DFT results

| Compound | Space group | Case | Theory | Remark | DOS within ~0.2 eV of EF [states/eV per atom] |
|---|---|---|---|---|---|
| CoTeS | P3m1 | sheet, 4 layers | r2SCAN+rVV10 | - | 0.475 |
| AlGaAg2Y(100) slab | #129 | 6.2 Å film | r²SCAN | - | 0.511 |
| Zn2PdNb | - | (110) film, about 8 Å thick (on the ordered crystal's own axes) | BLYP | - | 0.682 |
| Cr2WTiN2(110) slab | #99 | 8.3 Å film | r2SCAN+rVV10 | - | 0.396 |
| D1a Ni4Mo(100) slab | - | 5.7 Å film | LDA | - | 1.355 |
| VCaGe3(10-10) slab | #194 | 21.3 Å film | HISS | - | 0.248 |
| Ru3TiSc2Si3(010) slab | #38 | 11.6 Å film | r2SCAN+rVV10 | - | 0.556 |
| SrMgAg5 | I-4m2 | (100) surface, 7.2 Å film | r2SCAN+SOC | doubtful | 0.354 |